First-principles data

crystal, case, functional, remark, quadrupolar coupling constant of ⁹¹Zr [MHz], electric field gradient asymmetry parameter
m-ZrO₂, "S incorporated on the O sublattice, charge -1, spin 1/2, on the O site with 3 Zr at a mean 2.09 Å, about C1 symmetry, nucleus: Zr with 7 O at 2.07 to 2.28 Å, 3.17 Å from the atom with the most spin", DFT-HSE06, not checked against measurements, -9.53, 0.57